First-principles data

ScLiO2 (P63/mmc) by PBEsol+U → average electron effective mass 0.57 mₑ
ScIn2GaO6 (scandium indium gallium oxide) (#187) by vdW-DF3-opt1 → average electron effective mass 0.24 mₑ
RbCs3N6Br2 (#75) by SCAN+rVV10 → average electron effective mass 0.72 mₑ
AgNa2PO4 (#121) by AM05 → average electron effective mass 0.47 mₑ